Calculated properties

Q: What does HISS+SOC give for CaRh3GaGe in P-6m2?
A: The density of states within about 0.2 eV of the Fermi level is 0.394 states/eV per atom.

Task: estimate the HSE12s result for Ag5Sn in R32 (+1.2% biaxial strain in the (10-10) plane) (remark: doubtful: the k-mesh, or the interpolation on it, may be too coarse).
Answer: density of states within about 0.2 eV of the Fermi level 0.235 states/eV per atom

Task: estimate the LDA result for TaPd4 in I4/m.
Answer: density of states within about 0.2 eV of the Fermi level 0.825 states/eV per atom

Task: estimate the HSE06 result for In2AgZn in Pm (on the lattice of Au2AgZn).
Answer: density of states within about 0.2 eV of the Fermi level 0.315 states/eV per atom and mean Fermi velocity 10.92 10⁵ m/s

Task: estimate the BLYP result for CuAuIn in Imma.
Answer: density of states within about 0.2 eV of the Fermi level 0.279 states/eV per atom

Q: What does MGGAC give for ordered NdNiGe0.5Si0.5 in P-6m2?
A: The density of states within about 0.2 eV of the Fermi level is 0.858 states/eV per atom, the spin polarisation near the Fermi level is 43.60 % and the largest spin moment on one atom is 2.732 μB.

Q: What does HSE06 give for Ba2IrO4 in I4/mmm (+3.6% shear strain between [100] and [001])?
A: The density of states within about 0.2 eV of the Fermi level is 0.395 states/eV per atom, the energy relative to the unstrained cell is 2.756 meV/atom and the shear stress is 1.649 GPa.

Task: estimate the AM05 result for Ca2InGaN2 in P4mm.
Answer: density of states within about 0.2 eV of the Fermi level 0.140 states/eV per atom

Task: estimate the r2SCAN+SOC result for ordered Hf0.25Ti0.75 in Cmcm.
Answer: density of states within about 0.2 eV of the Fermi level 0.927 states/eV per atom

Task: estimate the HSE06 result for ordered Rb0.5Na0.5InSi in P4mm.
Answer: density of states within about 0.2 eV of the Fermi level 0.126 states/eV per atom

Task: estimate the rVV10 result for ScPd2Ag in P4/mmm (on the lattice of ScPd2Cu).
Answer: density of states within about 0.2 eV of the Fermi level 0.412 states/eV per atom and mean Fermi velocity 2.169 10⁵ m/s

Q: What does optB88-vdW give for antiperovskite Sc3InN in Pm-3m (-2.4% uniaxial strain along [110])?
A: The density of states within about 0.2 eV of the Fermi level is 0.478 states/eV per atom, the energy relative to the unstrained cell is 6.789 meV/atom and the uniaxial stress, positive in tension is -5.132 GPa.

Q: What does BEEF-vdW give for MoB2 (molybdenum diboride) in Pmmn?
A: The density of states within about 0.2 eV of the Fermi level is 0.208 states/eV per atom, the shear modulus (Hill average) is 212.0 GPa, the Young's modulus (Hill average) is 508.6 GPa, the Poisson's ratio (Hill average) is 0.199, the longitudinal speed of sound in a polycrystal is 9.120 km/s and the transverse speed of sound in a polycrystal is 5.588 km/s.
Measurements on MoB2 (phase not stated) find a Young's modulus of 569 GPa.

Task: estimate the r²SCAN result for RuCu2Al2 in Cm.
Answer: density of states within about 0.2 eV of the Fermi level 0.292 states/eV per atom, Drude plasma energy (mean over directions) 3.285 eV and resistivity times mean free path, ρλ (mean over directions) 21.03 10⁻¹⁶ Ω m²

Q: What does PBEsol+SOC give for PdCo8 in I4/mmm (+1% biaxial strain in the (001) plane)?
A: The density of states within about 0.2 eV of the Fermi level is 1.145 states/eV per atom, the largest spin moment on one atom is 1.703 μB and the largest orbital moment on one atom, in size is 0.080 μB.

Task: estimate the AM05 result for Ti4Cr in I4/m.
Answer: density of states within about 0.2 eV of the Fermi level 1.415 states/eV per atom

Task: estimate the PBEsol result for V4CoZn in P4/mmm.
Answer: density of states within about 0.2 eV of the Fermi level 1.163 states/eV per atom

Q: What does SG4 give for Cu2HgSnSeTe3 in Cm?
A: The density of states within about 0.2 eV of the Fermi level is 0.083 states/eV per atom.

Q: What does r²SCAN give for LaPdSi in I4_1md (+0.75% uniaxial strain along [110])?
A: The density of states within about 0.2 eV of the Fermi level is 0.574 states/eV per atom, the energy relative to the unstrained cell is 0.315 meV/atom and the uniaxial stress, positive in tension is 0.637 GPa.

Task: estimate the HSE06 result for Sn4PbSi3 in R3m (on the lattice of Sn4GeSi3).
Answer: density of states within about 0.2 eV of the Fermi level 0.107 states/eV per atom

Q: What does MS2 give for Heusler MnCo2Ge?
A: The density of states within about 0.2 eV of the Fermi level is 0.341 states/eV per atom, the mean Fermi velocity is 4.722 10⁵ m/s, the spin polarisation near the Fermi level is 99.50 % and the largest spin moment on one atom is 3.102 μB.
In experiments on it, the ordered moment is 3.61 μB (for Mn, spin moment, neutron scattering).

Q: What does r²SCAN give for Nb3Ru in Pm-3n?
A: The density of states within about 0.2 eV of the Fermi level is 0.667 states/eV per atom.

Task: estimate the r²SCAN result for YTaGa in P4/nmm.
Answer: density of states within about 0.2 eV of the Fermi level 0.484 states/eV per atom, Drude plasma energy (mean over directions) 3.420 eV, Drude plasma energy (in the basal plane) 4.154 eV, resistivity times mean free path, ρλ (mean over directions) 24.21 10⁻¹⁶ Ω m², resistivity times mean free path, ρλ (in the basal plane) 16.54 10⁻¹⁶ Ω m² and resistivity times mean free path, ρλ (along c) 337.0 10⁻¹⁶ Ω m²

Task: estimate the r²SCAN result for NbRu2Al in Fm-3m (+1% biaxial strain in the (001) plane).
Answer: density of states within about 0.2 eV of the Fermi level 0.043 states/eV per atom, energy relative to the unstrained cell 4.359 meV/atom and mean in-plane stress, positive in tension 4.742 GPa